Calculated properties

Within r²SCAN, the (11-22) surface of TiS (space group P-6m2) is found to have a vacuum work function of 3.07 eV.